Task: estimate the rev-vdW-DF2 result for the reaction CCHCCHCO* → CHCCHC* + CO* on Ni(111) (remark: not checked against measurements).
Answer: energy change of the surface reaction, each species adsorbed on its own -0.75 eV